Within r2SCAN, AlB2-type HfB2 [P6/mmm] (+0.8% uniaxial strain along [0001]) is found to have a lattice parameter along the a axis of 3.129 angstrom, a c lattice constant of 3.505 angstrom, a ρ of 11.18 g/cm^3, a mean NN distance of 2.044 angstrom, a distance from hafnium to the closest atom in its first coordination shell of 2.517 angstrom and a longest Hf bond length in the first coordination shell of 2.517 angstrom. In experiments on unstrained HfB2 (C32, P6/mmm), the density is 11.1 g/cm³ (calculated from X-ray lattice constants). In experiments on unstrained HfB2 (hexagonal, P6/mmm), a = 3.142, c = 3.476 Å. A free-standing 2D crystal of WTaS₄ was studied in PBEsol, where its work function equals 5.9 eV. Within PBE, Sc₃InN₄ [R3̄m, No. 166] (+2.4% [11̄00] uniaxial strain) is found to have an average volume per atom of 12 A^3/atom. Within HSEsol, YSc₃InN₅ [R3m, No. 160] is found to have a calculated minimum direct band gap of 2.391 eV. Ti2TaVGe2Si6 [C2] was studied in PBEsol, where its calculated band gap equals 0.0 eV. Within PET-OMAD-S (machine-learned potential), HfMoCN [P3m1] is found to have a bulk modulus B0 of 276 GPa. GaAlN₂ [P3m1, No. 156] (under biaxial strain of +2.25% in the (0001) plane) was studied in GLLB-SC, where its calculated band gap equals 3.9 eV. Ge₅Si₂C [P3m1, No. 156] (-1.5% [112̄0] uniaxial strain) was studied in GFN1-xTB (tight binding), where its density of states within about 0.2 eV of the Fermi energy equals 0.129 states/eV per atom, its total energy per atom referenced to zero strain equals -3.465 meV/atom and its uniaxial stress σ (positive in tension) equals 2.246 GPa. Within SCAN, RuAl₂ [I4/mmm, No. 139] (remark: without LO-TO splitting) is found to have a top zone-centre optical mode of 463 cm^-1. Within PBE, Cu₂NiTi₃S₈ [R3̄m, No. 166] (under biaxial strain of +1.6% in the (0001) plane) is found to have an average volume per atom of 18 A^3/atom. A free-standing 2D crystal of HfTe₂I₂ was studied in r2SCAN (remark: without LO-TO splitting), where its top zone-centre optical mode equals 226 cm^-1. HfC (hafnium monocarbide) [P6₃mc, No. 186] was studied in PET-OMat-S (machine-learned potential), where its average volume per atom equals 15 A^3/atom. Within HSE06@PBE, a sheet of WMo3O12 (-2% biaxial strain in its plane) is found to have a calculated minimum direct band gap of 3.745 eV. Within LDA, K₄CdP₂ [R3̄m, No. 166] (+1% [0001] uniaxial strain) is found to have a strain averaged over the two transverse directions of -0.203 %. A free-standing 2D crystal of InSe (indium monoselenide) (strained +0.75% along both in-plane axes) was studied in PW91, where its hole effective mass (harmonic mean over directions) equals 3.767 mₑ. RuCo₃ [R3̄m, No. 166] ((0001) biaxial strain, ε∥ = -3%, ε⊥ = 0) was studied in PBEsol, where its density of states within about 0.2 eV of the Fermi energy equals 1.295 states/eV per atom, its average band velocity magnitude at EF equals 3.235 10⁵ m/s, its spin polarization near EF equals -28.28 %, its max. atomic spin moment ms equals 1.537 Bohr magnetons, its total energy per atom referenced to zero strain equals 45.97 meV/atom and its average in-plane normal stress (+ tensile, − compressive) equals -23.55 GPa.